Simulation summary

| Crystal | Space group | System | Method | Remark | K self-force constant along the softest principal axis [eV/Å²] | on-site IFC of K (intermediate axis) [eV/Å²] | K self-force constant along the stiffest principal axis [eV/Å²] |
|---|---|---|---|---|---|---|---|
| indium gallium zinc oxide | R3m | potassium-for-indium substitution, ordered model, q = -2 | GGA-PBEsol | its small supercell probably lowers the symmetry | 3.5 | 8.9 | 8.9 |